Simulation summary

Formula	Case	Functional	Remark	C–H bond length [Å]	C–C bond length [Å]	Height relative to the topmost heavy atom of the surface before adsorption [Å]
silanol-terminated SiO2 (α-cristobalite, (101) face) with 4.9 single ≡Si–OH sites per nm²	C atom (in C7H9O2Si; bonded to H and 2 C; one of 5 alike) of the adsorbed product of the step O-SiPh(OMe)2* + H2O → O-SiPh(OH)(OMe)* + MeOH (earlier: SiPh(OMe)3 binds at O-H and loses OMe as MeOH), surface concentration Γ = 0.61 nm⁻²	r2SCAN+rVV10	the product may have lower forms	1.08	1.39	3.9